Simulation summary

[r2SCAN] PdSe in #131: partial DOS of Pd 4d states at EF per eV and Pd atom = 0.18, partial DOS of Se 4p states at EF per eV and Se atom = 0.18
[r2SCAN] Th3Pt4 in #148: partial DOS of Th 6d states at EF per eV and Th atom = 0.75, partial DOS of Th 5f states at EF per eV and Th atom = 0.22, partial DOS of Pt 5d states at EF per eV and Pt atom = 0.12
[r2SCAN] Y8RhGa3 in #186: partial DOS of Y 4d states at EF per eV and Y atom = 0.095, partial DOS of Rh 4d states at EF per eV and Rh atom = 0.036, partial DOS of Ga 4s states at EF per eV and Ga atom = 0.002, partial DOS of Ga 4p states at EF per eV and Ga atom = 0.033
[r2SCAN] PdCu14Zn in #38: partial DOS of Pd 4d states at EF per eV and Pd atom = 0.16, partial DOS of Cu 3d states at EF per eV and Cu atom = 0.091, partial DOS of Zn 3d states at EF per eV and Zn atom = 0.007